tetragonal Zr2Ir [No. 140] by AM05 -> density of states within about 0.2 eV of the Fermi level 1.189 states/eV per atom